DFT results

free-standing (111) slab of nonpolar orthorhombic (Pbcn) ZrO₂ with 5 cation layers, indexed on a 5.0 × 5.6 × 5.2 Å cell, with 2 × (O replaced by NH) on each face per 48 Å² cell / r2SCAN+rVV10 (remark: not checked against measurements) / E_rel of the parent crystal (reference: bulk monoclinic P21/c): 142.5 meV per cation
isolated slab with 5 metal-atom layers built from bulk P42/nmc HfO₂ in the (101) orientation, indexed on a 3.6 × 3.6 × 5.2 Å cell, with 3 HCl taken up on each face per 45 Å² cell / r2SCAN on r2SCAN+rVV10 geometries (remark: not checked against measurements) / E_rel of the parent crystal (reference: bulk monoclinic P21/c): 147.5 meV per cation
isolated slab with 8 metal-atom layers built from bulk P42/nmc Hf₀.₅Zr₀.₅O₂ in the (112) orientation, indexed on a 3.6 × 3.6 × 5.2 Å cell, Hf and Zr in alternate planes, with 3 NH3 taken up on each face per 37 Å² cell / r2SCAN+rVV10 (remark: not checked against measurements) / E_rel of the parent crystal (reference: bulk monoclinic P21/c): 94.9 meV per cation